fcc NiH
functional: MACE-MPA-0 (machine-learned potential)
ΔHf: -0.1 eV per atom
experiment: formation enthalpy -4.4 kJ/mol, or -0.0228 eV/atom